First-principles data

formula, space group, case, functional, result
SnCu, P63/mmc, on the lattice of AlCu, DFT-PBEsol, average distance from each atom to its closest neighbor 2.568 Å; average distance from the Sn site to its 12 nearest neighbors 2.658 Å
Na3OCl, Pm-3m, "+1.5% biaxial strain in the (001) plane, other dimensions held", DFT (r2SCAN), average distance from each atom to its closest neighbor 2.432 Å; d_min(Na–first shell) 2.229 Å; maximum distance from Na to its first-shell neighbors 2.262 Å
GaSb-I, -, "+2% biaxial strain in the (001) plane, other dimensions held", DFT-PBEsol, average distance from each atom to its closest neighbor 2.681 Å; d_min(Ga–first shell) 2.681 Å; maximum distance from Ga to its first-shell neighbors 2.681 Å
tetragonal TiSiC₂, "P4̄m2, #115", "+2% biaxial strain in the (110) plane, other dimensions held", DFT-PBEsol, average distance from each atom to its closest neighbor 1.962 Å; d_min(Si–first shell) 1.935 Å; maximum distance from Si to its first-shell neighbors 1.935 Å
trigonal ScCuS₂, "P3m1, #156", "+1.6% uniaxial strain along [0001], other dimensions held", DFT-PBEsol, average distance from each atom to its closest neighbor 2.339 Å; d_min(S–first shell) 2.265 Å; maximum distance from S to its first-shell neighbors 2.536 Å
hexagonal MgB₂, "P6/mmm, #191", on the lattice of YB2, DFT-PBEsol, average distance from each atom to its closest neighbor 2.156 Å; average distance from the Mg site to its 12 nearest neighbors 2.688 Å
1T-SnS₂, -, "+1% biaxial strain in the (0001) plane, other dimensions held", PBE+D3(BJ), average distance from each atom to its closest neighbor 2.597 Å; d_min(S–first shell) 2.597 Å; maximum distance from S to its first-shell neighbors 2.597 Å
trigonal Ti₂MoCN₂, "P3m1, #156", on the lattice of Ti2HfCN2, DFT-PBEsol, average distance from each atom to its closest neighbor 2.139 Å; average distance from the Mo site to its 6 nearest neighbors 2.210 Å
kotulskite (PdTe), "P6₃/mmc, #194", "-3.6% uniaxial strain along [0001], other dimensions held", DFT-PBEsol, average distance from each atom to its closest neighbor 2.731 Å; d_min(Te–first shell) 2.756 Å; maximum distance from Te to its first-shell neighbors 2.756 Å
sphalerite ZnSe, -, "+2% uniaxial strain along [001], other dimensions held", DFT-PBEsol, average distance from each atom to its closest neighbor 2.458 Å; d_min(Zn–first shell) 2.458 Å; maximum distance from Zn to its first-shell neighbors 2.458 Å
cubic ScSe, "Fm3̄m, #225", on the lattice of ScS, DFT-PBEsol, average distance from each atom to its closest neighbor 2.573 Å; average distance from the Se site to its 6 nearest neighbors 2.573 Å
rhombohedral ordered Cd₀.₅Zn₀.₅Se, "R3m, #160", on the lattice of CdZnS2, DFT-PBEsol, average distance from each atom to its closest neighbor 2.384 Å; average distance from the Se site to its 4 nearest neighbors 2.430 Å
orthorhombic Si₂CSn, "Fmm2, #42", "+2% uniaxial strain along [001], other dimensions held", DFT (r2SCAN), average distance from each atom to its closest neighbor 2.005 Å; d_min(C–first shell) 1.926 Å; maximum distance from C to its first-shell neighbors 1.926 Å
NbCo2Al, P4/mmm, on the lattice of NbRu2Al, DFT-PBEsol, average distance from each atom to its closest neighbor 2.649 Å; average distance from the Co site to its 14 nearest neighbors 2.828 Å
trigonal SrCd₂P₂, "P3̄m1, #164", on the lattice of CaCd2P2, DFT-PBEsol, average distance from each atom to its closest neighbor 2.666 Å; average distance from the Sr site to its 6 nearest neighbors 2.996 Å
Li2ZrN2, P-3m1, "+1.6% biaxial strain in the (0001) plane, other dimensions held", DFT-PBEsol, average distance from each atom to its closest neighbor 2.133 Å; d_min(N–first shell) 2.103 Å; maximum distance from N to its first-shell neighbors 2.254 Å